First-principles data

net ALD reaction MoCl5(g) + 5/2 H2O(g) → Mo(s) + 5 HCl(g) + 5/4 O2(g) | RPBE//rev-vdW-DF2 (remark: this method missed its lab check, putting depositions too far uphill) | reaction energy without zero-point or thermal corrections: 6.39 eV | reaction free energy at 200 °C with each gas at 1 bar: 4.29 eV | reaction free energy at 300 °C with each gas at 1 bar: 3.95 eV | reaction free energy at 400 °C with each gas at 1 bar: 3.61 eV
the reaction 3 [AlH(CH3)2]2(g) + 1/2 [ScBr3]2(g) → Al3Sc(s) + 3 Al(CH3)2Br(g) + 6 CH4(g) | rev-vdW-DF2 (remark: this method missed its lab check, putting depositions too far uphill) | reaction energy without zero-point or thermal corrections: -2.22 eV | reaction free energy at 200 °C with each gas at 1 bar: -5.00 eV | reaction free energy at 300 °C with each gas at 1 bar: -5.63 eV | reaction free energy at 400 °C with each gas at 1 bar: -6.24 eV